First-principles data

SrMoO4 (001) (scheelite type) with a Zn (0001) overlayer
functional: r2SCAN+rVV10
spacing: 2.62 Å

Re(0001) on LiNbO3(11−20) (lithium niobate structure)
functional: r2SCAN+rVV10
spacing: 1.29 Å

Ni(111) on NbB(111) (CrB structure)
functional: r2SCAN+rVV10
spacing: 1.59 Å

ThO2 (110) (fluorite type) with a Pt (111) overlayer
functional: r2SCAN+rVV10
spacing: 2.30 Å

Ta2O5 (110) (B-type pentoxide type) with a CuPd (110) overlayer
functional: r2SCAN+rVV10
spacing: 2.00 Å

Ni(111) on LaAlO3(10−14) (rhombohedral perovskite structure)
functional: r2SCAN+rVV10
spacing: 1.58 Å

N-terminated Ta2N (0001) (ε-Fe2N type) with a Pd (001) overlayer
functional: r2SCAN+rVV10
spacing: 1.67 Å

ZrSiO4 (101) (zircon type) with a CuZn (110) overlayer
functional: r2SCAN+rVV10
spacing: 2.49 Å

LiF (110) (rock salt type) with a TiN (001) overlayer
functional: r2SCAN+rVV10
spacing: 2.11 Å

BN (0001) (layered boron nitride structure) with a Bi (0001) overlayer
functional: r2SCAN+rVV10
spacing: 3.69 Å

ZrO2 (110) (polar orthorhombic hafnia structure) with a Ni (111) overlayer
functional: r2SCAN+rVV10
spacing: 1.80 Å

PdCoO2 (01−11) (delafossite type) with an In (101) overlayer
functional: r2SCAN+rVV10
spacing: 1.07 Å

CuZn(110) on Si3N4(10−10) (β-silicon nitride structure)
functional: r2SCAN+rVV10
spacing: 1.97 Å

MgSiN2 (100) (β-NaFeO2 type) with an Ag (111) overlayer
functional: r2SCAN+rVV10
spacing: 2.23 Å

TiC (110) (rock salt type) with a Cr (110) overlayer
functional: r2SCAN+rVV10
spacing: 1.41 Å

C (001) (diamond structure) with an Ag (111) overlayer
functional: r2SCAN+rVV10
spacing: 2.08 Å

SrO (001) (rock salt type) with a Pt (001) overlayer
functional: r2SCAN+rVV10
spacing: 2.48 Å

Ru(0001) on CaWO4(112) (scheelite structure)
functional: r2SCAN+rVV10
spacing: 1.68 Å

Pt2Si (101) (ThH2 type) with a TiAl (101) overlayer
functional: r2SCAN+rVV10
spacing: 2.01 Å

Pd2Si (11−21) (Fe2P type) with a Ni (001) overlayer
functional: r2SCAN+rVV10
spacing: 1.57 Å

TiN(001) on NaTaO3(120) (orthorhombic perovskite structure)
functional: r2SCAN+rVV10
spacing: 2.06 Å

In2O3 (110) (bixbyite structure) with a Mo (110) overlayer
functional: r2SCAN+rVV10
spacing: 1.23 Å

Rh(001) on SrMoO4(001) (scheelite structure)
functional: r2SCAN+rVV10
spacing: 1.77 Å

CuAu(101) on Al2O3(11−20) (corundum structure)
functional: r2SCAN+rVV10
spacing: 1.95 Å

Si3N4 (0001) (α-silicon nitride structure) with a Ni (111) overlayer
functional: r2SCAN+rVV10
spacing: 1.49 Å

Ti(0001) on NiGe(011) (MnP structure)
functional: r2SCAN+rVV10
spacing: 1.60 Å

MoO2 (100) (tugarinovite type) with a Ni (111) overlayer
functional: r2SCAN+rVV10
spacing: 1.66 Å

MoO3 (100) (molybdite type) with a Ni (111) overlayer
functional: r2SCAN+rVV10
spacing: 1.70 Å

TiSi2 (001) (C49 structure) with a Be (0001) overlayer
functional: r2SCAN+rVV10
spacing: 1.81 Å

AlN (11−20) (wurtzite type) with a Ti (0001) overlayer
functional: r2SCAN+rVV10
spacing: 1.84 Å

LaGaO3 (010) (orthorhombic perovskite type) with a Ni (001) overlayer
functional: r2SCAN+rVV10
spacing: 1.56 Å

MgWO4 (010) (wolframite type) with a Sn (100) overlayer
functional: r2SCAN+rVV10
spacing: 2.94 Å